A Mo atom (bonded to 5 Cl, and to Si and Co of the surface) of intact adsorbed MoCl5 on CoSi$_{2}$(111) (bare, Si-Co-Si termination) (adsorbed at a surface density of 0.91 × 10¹⁴ per cm²) was studied in r2SCAN+rVV10 (remark: at best metastable, as a reacted form is lower), where its shortest bond length Mo-Cl equals 2.34 Å, its longest bond length Mo-Cl equals 2.59 Å, its bond length Mo-Si (to the surface) equals 2.62 Å, its bond length Mo-Co (to the surface) equals 2.83 Å and its height above the adsorbate-free surface's top heavy atom equals 2.0 Å.